Task: estimate the LAK on r2SCAN geometries result for a Zn atom (bonded to 4 O; 3.32 Å from the defect) at an O vacancy holding one H (charge +1; as H on metal; the missing O was bonded to 1 Ga and 2 Zn; nearest metals Zn at 2.1 Å, Ga at 2.2 Å, Zn at 2.5 Å, Zn at 3.3 Å and Ga at 3.8 Å) in amorphous InGaZnO4 of low density (5.53 g/cm³) (remark: such values missed their lab check; a learned potential made the glass; includes a lasting rearrangement of the glass).
Answer: quadrupole coupling C_Q of ⁶⁷Zn 29.0 MHz